First-principles data

* B2 FeAl: SevenNet-0 (machine-learned potential) ΔE_f -0.4 eV atom⁻¹; vs measured: formation enthalpy -0.265 eV/atom (B2)
* K2PdH6 (space group Fm-3m, cubic): r²SCAN crystallographic density D_x 2.353 g cm⁻³, average nearest-neighbor distance 1.912 Å, a-axis lattice constant 8.134 Å, mean distance between the potassium site and the 12 closest atoms 2.904 Å
* Li4IrO4 (space group C2/m, monoclinic): GGA-PBEsol (remark: not the ground state; doubtful: two programs disagree under PBEsol) theoretical E_gap 0.2 eV
* BaMg3Se4 (space group P6_3/mmc, hexagonal): DFT-LDA volume 23 Å³/atom
* ScCu2YO4 (space group P-3m1, trigonal): rev-vdW-DF2 electron effective mass m* 1.00 m0
* SnGeMo2O8 (space group Imm2, orthorhombic): optB86b-vdW (remark: not the ground state; doubtful: it includes the strain energy of another functional's geometry) ΔE_f -1.9 eV atom⁻¹
* MgCd2As2 (space group P-3m1, trigonal): TASK theoretical E_gap 1.1 eV
* Sc3Sb2Se (space group Immm, orthorhombic), [100] axis strained uniaxially by -2.4%: HSE density of states within about 0.2 eV of the Fermi energy 0.291 states/eV per atom, E_strained − E_unstrained 4.384 meV/atom, longitudinal stress in uniaxial tension (+) or compression (−) -2.473 GPa
* HfPtSi (space group F-43m, cubic), under an applied pressure of 7.5 GPa: GGA-PBEsol softest optical mode frequency at q = 0 (negative if unstable) 198.6 1/cm, lattice thermal conductivity at 300 K, averaged over x, y and z 37.65 W/(m K), lattice thermal conductivity (κ_xx + κ_yy + κ_zz)/3 at 300 K with one isotope per element 38.92 W/(m K)
* Au2Hg2Sc2TeS5 (space group P1, triclinic): GGA-PBEsol Debye temperature Θ_D from the average sound velocity 140.6 K
* Ga3BP4 (space group Pmm2, orthorhombic): HSE12s theoretical E_gap 1.6 eV
* ordered In0.4Ga0.6Sb (space group Imm2, orthorhombic): HSE12s theoretical E_gap 0.5 eV; vs measured: In0.4Ga0.6Sb (alloy, F-43m): band gap 0.4 eV (polycrystal, 300 K, electrical and optical)
* Sc3As2S (space group P-3m1, trigonal), +2.4% equibiaxial strain in (0001): GGA-PBEsol softest optical mode frequency at q = 0 (negative if unstable) 118.0 1/cm
* TiRhCu2 (space group I4/mmm, tetragonal): DFT-LDA volume 12 Å³/atom
* Ga2O3 (space group Ia-3, cubic): GGA-PBEsol (remark: without LO-TO splitting) ω_max(Γ) 695 1/cm; vs measured: Ga2O3 (β, C2/m): highest zone-centre phonon 763 cm⁻¹ (298 K, Ag(10), highest Raman-active mode)
* WPt5 (space group P-62m, hexagonal): r²SCAN density of states within about 0.2 eV of the Fermi energy 1.035 states/eV per atom